First-principles data

A surface Co atom (bonded to 9 Co, and to W of the adsorbate; 0.2 Å below the adsorbate-free surface's top heavy atom) beside intact adsorbed WF6 on bare Co(0001) (coverage 1.19 per nm²) was studied in PBEsol ΔSCF on r2SCAN+rVV10 geometries (remark: its lab check passed, but had no case like this; partly dissociated, with a bond stretched by over 18%; about the mean of a spin-split line), where its ΔBE(Co 2p3/2) vs. the substrate peak equals 0.03 eV.